First-principles data

[r2SCAN+rVV10] Al2Br6ClLi in P21, No. 4: theoretical direct gap E_g^dir = 4.92 eV
[HSE06+D3] Bi2ClO4Y in P4/mmm, No. 123: theoretical direct gap E_g^dir = 2.75 eV, mass density = 7.91 g/cm3, energy above the convex hull of competing phases = -93 meV atom⁻¹
[r2SCAN+U+rVV10] Be2MnO3 in Cmc21: theoretical energy gap = 3.41 eV
[r²SCAN] NaSe2Y in R-3m, No. 166: mass density = 4.38 g/cm3, energy above the convex hull of competing phases = -147 meV atom⁻¹, crystal binding energy relative to isolated atoms = 4.56 eV per atom
[DD-RSH-CAM with spin-orbit coupling] cesium lead tribromide in C2/m, No. 12: theoretical energy gap = 4.45 eV
[optB86b-vdW] alpha-SnO in P4/nmm: mass density = 6.31 g/cm3, energy above the convex hull of competing phases = -31 meV atom⁻¹ [experiment: density 6.4 g/cm³ (tetragonal, PbO (red) type, X-ray)]
[HSE06] H6PdRb2 in Fm-3m, No. 225: theoretical energy gap = 4.46 eV
[r²SCAN] MnHfN2 in P3m1: average volume per atom = 12.3 Å³ per atom
[r²SCAN] H4Li2V in Pbam, No. 55: largest site-resolved magnetic moment = 1.65 μB, volume magnetization μ_0M = 0.00 T, E(lowest non-FM order) − E(FM) = -333 meV per magnetic atom
[r2SCAN+D4] dichlorine tetroxide in P21/m, No. 11: net magnetic moment μ = 0.00 Bohr magnetons per atom
[r2SCAN+rVV10] BiPuTe in I4/mmm, No. 139: formation energy = -1.03 eV per atom
[r²SCAN] FeMn2Se4 in I-42m, No. 121: net magnetic moment μ = 0.57 Bohr magnetons per atom
[r²SCAN] MgCrSi2 in P4/mmm: formation energy = 0.07 eV per atom
[GGA-PBE] F4MgSn in P63mc, No. 186: formation energy = -2.83 eV per atom
[GGA-PBE] C2LiMgNi6 in Fm-3m, No. 225: largest site-resolved magnetic moment = 0.25 μB, volume magnetization μ_0M = 0.18 T, absolute spin polarisation at the Fermi level = 41 %, E(lowest non-FM order) − E(FM) = 7 meV per magnetic atom
[HSE06] ordered MnSe0.5S0.5 in I-42d, No. 122: theoretical direct gap E_g^dir = 3.38 eV, mass density = 3.84 g/cm3